First-principles data

## Si diffusion jump via O-C-O, with C occupying the Si⁴⁺ site, in SiO2/Si(110) interface model B (around site 1, ∠Si-O-Si = 123° and 124°)
HSE06 results
formation energy relative to the atom in crystalline Si: 2.20 eV
energy change in the hop: -0.527 eV

## Pb jump along the O-Si⁴⁺-O unit at site 8, with Si-O-Si angles of 129° and 153°, in model A of the Si(110)/SiO2 interface strained by +4.0%
HSE06 results
formation energy relative to the atom in crystalline Si: 2.13 eV
energy change in the hop: -0.756 eV

## Si(110)/SiO2 interface model A at -2.0% strain with C migrating along NH-Si(IV)-O around site 20 (NH substituted for one O, Si-O-Si angles 139° and 135°)
PET-MAD (a learned potential) results
formation energy relative to the atom in crystalline Si: 3.50 eV
energy change in the hop: 1.04 eV

## Ge hopping along O-Si⁴⁺-O at a Si(110)/SiO2 interface, model A (around 13: Si-O-Si 131° and 150°) at -0.1% strain
PET-MAD (a learned potential) results
formation energy relative to the atom in crystalline Si: 4.14 eV
migration barrier: 2.87 eV

## S diffusion along Si³⁺–O–Si⁴⁺ at the Si(111)/SiO2 interface (model E, across site 45, Si–O–Si bond angle 151°)
HSE06 results
formation energy relative to the atom in crystalline Si: 1.13 eV
energy change in the hop: 0.578 eV
migration barrier: 1.06 eV

## O→O hop of Pt across Si⁴⁺ at the (001) Si/SiO2 interface (model A, site 15, θ(Si–O–Si) = 140°, 139°)
HSE06 (CP2K, on relaxed structures) results
formation energy relative to the atom in crystalline Si: 2.82 eV
migration barrier: 1.88 eV

## C hopping along Ge(for Si³⁺)-O-Si⁴⁺ at a Si(110)/SiO2 interface, model G (across 7: Si-O-Si 130°) at -4.0% strain
PET-MAD (a learned potential) results
formation energy relative to the atom in crystalline Si: 3.28 eV
energy change in the hop: 0.496 eV

## N hopping along Si¹⁺-Si³⁺-O at a Si(111)/SiO2 interface, model A (entry 29: Si-Si 2.34 Å, Si-O-Si 136°) at -8.0% strain
PET-MAD (a learned potential) results
formation energy relative to the atom in crystalline Si: -1.55 eV
energy change in the hop: 4.75 eV